First-principles data

plutonium diantimonide in Cmce, #64, (110) slab, thickness t = 8.6 Å; PET-OMat-S (machine-learned potential); surface energy per unit area 0.50 J/m²
InZnRhSr in R3m, #160, (11-20) slab, thickness t = 8.8 Å; r2SCAN+D3(BJ); surface energy per unit area 1.06 J/m²
hafnium(III) nitride in P63/mmc, #194, (10-10) slab, thickness t = 13.5 Å; DFT (PBEsol); surface energy per unit area 2.40 J/m²
GaFe8 in I4/mmm, #139, (110) slab, thickness t = 6.0 Å; MACE-MPA-0 (machine-learned potential); surface energy per unit area 2.58 J/m²